PtPd5Mn2 (No. 55) by r2SCAN → net magnetization 1.23 μB/atom
CaNi2Fe(PO4)3 (Imma) by r²SCAN+U → net magnetization 0.00 μB/atom
NiTlIO6 (No. 149) by r2SCAN → net magnetization 0.00 μB/atom
VNbO4 (No. 20) by r²SCAN+U → net magnetization 0.33 μB/atom
Ca4Sb2N (No. 139) by r²SCAN+rVV10 → net magnetization 0.00 μB/atom
NaNiHP2O7 (P-1) by r²SCAN+U → net magnetization 0.00 μB/atom
Ga2Rh4MnV (No. 123) by r2SCAN → net magnetization 0.76 μB/atom
RuLi4SiO6 (No. 5) by r2SCAN → net magnetization 0.17 μB/atom
SrNiNpS3 (Cmcm) by r2SCAN → net magnetization 0.50 μB/atom
Cr7Ti5 (No. 164) by r2SCAN → net magnetization 0.00 μB/atom
PuRb2Cl5 (No. 62) by r²SCAN+rVV10 → net magnetization 0.62 μB/atom
AuPt2La6N (No. 14) by r2SCAN → net magnetization 0.10 μB/atom